First-principles data

| crystal | case | theory | remark | minimum Si–Si bond length [Å] | upper end of the Si–Si bond-length range [Å] | Si–N bond length to the adsorbate [Å] | Si–F bond length to the adsorbate [Å] |
|---|---|---|---|---|---|---|---|
| Si(100)-(2×1) slab with one OH at the same end of every dimer in a row and one H at the opposite end | surface Si atom (bonded to 2 Si, and to N and F of the adsorbate; 2.9 Å below the adsorbate-free surface's top heavy atom) beside reacted NF3 (split into N (on Si) and 3 × F (on Si)), 0.85 nm⁻² coverage | r2SCAN+rVV10 | other products may be lower | 2.35 | 2.38 | 1.72 | 1.82 |